{"compound": "Ga dangling bond with three N back-bonds plus an added Cl atom near the interface between SiO2 and the polar faces of GaN", "system": "Ga-face GaN(0001)/SiO2, interface no. 1, 0.6 Å on the GaN side", "method": "DFT-r2SCAN", "remark": "one site in one model; the site was built around H, so may be tight; a lower structure may be missing; the passivant doesn't stay bonded at the defect; the defect moves or rebonds away from this site; not checked against measurements", "passivation reaction energy (negative if exothermic) exchanging atoms with Cl2 molecules (Fermi level at mid-gap of GaN) [eV]": -1.56, "passivation reaction energy (negative if exothermic) from HCl, releasing 1/2 H2 (Fermi level at mid-gap of GaN) [eV]": -0.60}
{"compound": "adsorbate-free α-quartz SiO2(0001) closed by ≡Si-O-Si≡ bridges", "system": "band of the N-C stretch of CH3 bonded to N (mixed with the C-C stretch of CH3 bonded to C; N-C stretch of CH2 bonded to C and N; 5 modes per cell) at the reacting site after the step Hf(NEtMe)4 → Hf(NEtMe)3* + NEtMe*, cell area 1.4 nm²", "method": "r2SCAN+rVV10", "remark": "not checked against measurements; the product may have lower forms", "infrared intensity (per cell, field normal to the surface) [km/mol]": 38}
{"compound": "Si (Fd-3m) with Be on 1.56% of the Si sites (7.7×10²⁰ cm⁻³)", "system": "periodic array of neutral dopants, at the undoped r2SCAN lattice, no spin-orbit coupling", "method": "HSE06 on r2SCAN geometries", "remark": "not checked against measurements", "dopant scattering potential for holes (rms matrix element times cell volume, between states 0.58 Å⁻¹ apart and 0.29 eV from the band edge) [eV Å³]": 110}
{"compound": "an O vacancy near the interface of amorphous Al2O3 on SnO(001)", "system": "7.6 Å into the SnO from interface 2, at a site bonded to 4 Sn", "method": "HSE06+D3(BJ)", "remark": "one site in one model", "net spin moment (charge state 0) [μB]": 0.00, "shortest distance across the vacancy, Sn-Sn (charge state 0) [Å]": 3.33}
{"compound": "Si", "system": "antimony-gold pair (SbSi–AuSi), charge -1, spin 1/2, about Cs symmetry, nucleus: Si with 3 Si at 2.32 to 2.37 Å and 1 Au at 2.37 Å, 2.37 Å from the atom with the most spin, mean of 2 alike", "method": "DD-PBE0 on HSE06 geometries", "remark": "the isotropic part lacks core polarization", "isotropic ²⁹Si hyperfine coupling a [MHz]": -91.5, "axial ²⁹Si hyperfine coupling b (A∥ = a + 2b) [MHz]": -20.1}
{"compound": "amorphous In-Ga oxide (In:Ga = 1:2)", "system": "Ga atom (bonded to 5 O; 3.92 Å from the defect) at an O vacancy (charge 0; the missing O was bonded to 2 In and 1 Ga; nearest metals In at 1.8 Å, Ga at 1.8 Å, In at 2.5 Å, Ga at 3.6 Å and Ga at 3.6 Å)", "method": "DFT-r2SCAN", "remark": "not checked against measurements; a learned potential made the glass; with the core hole its sign may differ", "initial-state Ga 1s binding-energy shift (relative to its element's mean in the defect-free film) [eV]": 0.11, "initial-state Ga 1s binding-energy shift (relative to the same atom without the defect) [eV]": 0.01}
{"compound": "HfO2", "space_group": "#29", "system": "vacancy-magnesium pair (VO–MgHf), charge +1, spin 1/2, on the O site with 3 Hf at a mean 2.10 Å, about C1 symmetry, nucleus: Mg with 6 O at 2.05 to 2.27 Å, part of the defect, 2.24 Å from the atom with the most spin", "method": "r2SCAN on HSE06 geometries", "remark": "this charge is never the stable one; the electron may be partly the host's own", "quadrupole coupling eQVzz/h of ²⁵Mg [MHz]": -8.96, "net spin on the atom (in its Voronoi cell) [electrons]": -0.004}
{"compound": "zinc-blende InP", "space_group": "F-43m", "system": "P on In's site, net spin 1 μB at charge +1 and 0 μB at charge 0, in a metastable form at charge 0", "method": "DD-r2SCAN", "mass-weighted displacement ΔQ between the charge states (+1/0) [amu^½ Å]": 2.84, "largest displacement of an atom between the charge states (+1/0) [Å]": 0.15}
{"compound": "hexagonal La2O3", "system": "vanadium-for-lanthanum substitution, net magnetization 1 μB (q = +1), 2 μB (q = 0)", "method": "DD-r2SCAN", "remark": "the host also self-traps holes; such barriers missed their lab check, and real ones can be far lower", "Marcus capture barrier (hole capture at charge 0) [eV]": 0.56}
{"compound": "a 5-atom Bi cluster on Ir(111)", "system": "lowest form found, unreacted with the surface", "method": "DFT-PBEsol", "remark": "the same calculation in r2SCAN+rVV10 missed its lab check; a larger cell may hold a lower, longer shape", "binding energy per atom against isolated adatoms (positive if bound) [eV]": -0.17, "energy to detach one atom as an isolated adatom [eV]": -0.29, "binding energy per atom against free atoms (positive if bound) [eV]": 4.44, "energy to split into adsorbed clusters of 3 and 2 atoms [eV]": -0.49}
{"compound": "Cl transfer to the surface (SiH3Cl* → SiH3* + Cl*) on the Si-terminated (112) slab of tetragonal MoSi2 with a preadsorbed Br layer of 6.5 atoms nm⁻²", "system": "surface cell area 1.24 nm²", "method": "rev-vdW-DF2", "remark": "this method missed its lab check on clean surfaces' barriers; the layer has a lower arrangement that the search missed; the barrier may be too high, as the path starts above the reactants' lowest state; the surface itself rearranges; the layer rearranges into a higher form than its reference, and a lower one may exist", "energy of the transition state relative to the gas-phase reactant [eV]": 1.67, "energy of the transition state less that on the clean surface, both relative to the gas [eV]": 1.67}
{"compound": "amorphous oxide with a metal composition of In:Ga:Zn = 3:2:1", "system": "In atom (bonded to 5 O at 2.08 to 2.18 Å), quenched sample no. 3, free of defects", "method": "HSE06 on r2SCAN geometries", "remark": "such values missed their lab check, which had only other elements; a learned potential made the glass", "quadrupole coupling C_Q of ¹¹⁵In [MHz]": 162}
{"compound": "Cl diffusion in the Rh bulk", "method": "RPBE+D4", "remark": "the same calculation in r2SCAN missed its lab check", "energy of the substitutional Cl above the most stable state of Cl there [eV]": 0.00, "energy of the pair of substitutional Cl and a vacancy on Rh sites above the most stable state of Cl there [eV]": 1.34}
{"compound": "GaN", "system": "tungsten-for-gallium substitution (WGa), charge +2, spin 1/2, about Cs symmetry, nucleus: Ga with 4 N at 1.91 to 2.06 Å, 3.2 Å from the atom with the most spin, mean of 2 alike", "method": "DD-PBE0 on HSE06 geometries", "remark": "the isotropic part lacks core polarization", "isotropic ⁶⁹Ga hyperfine coupling a [MHz]": 30.3, "axial ⁶⁹Ga hyperfine coupling b (A∥ = a + 2b) [MHz]": 1.33}
{"compound": "4H-SiC", "system": "silver at an interstitial site (Ag_i), 4H polytype, charge +1, atom: Si with 4 C at 1.80 to 2.07 Å and 1 Ag at 2.26 Å, 2.3 Å from the defect", "method": "PBEsol ΔSCF on r2SCAN geometries", "remark": "such values missed their lab check; the frozen core may make Si's shifts 10 to 20% too large", "core-level Si 2p binding-energy shift (relative to the same site in the perfect crystal) [eV]": 0.74, "core-level Si 2p binding-energy shift (relative to the mean over Si's sites in the perfect crystal) [eV]": 0.76}
{"compound": "antipolar orthorhombic (Pbca) HfO2 doped with 12.5 cat.% Y, charge-compensated by oxygen vacancies on 3.12% of the O sites", "system": "lattice-matched to the polar phase's (111) plane under 0% biaxial strain, own minimum-energy orientation, cation disorder from a single Hf28Y4O62 SQS", "method": "r2SCAN+rVV10", "effective coordination number of Y": 6.7, "mean bond length of Y [Å]": 2.279, "effective coordination number of Hf": 6.6, "mean bond length of Hf [Å]": 2.124, "effective coordination number of O": 3.4, "mean bond length of O [Å]": 2.136}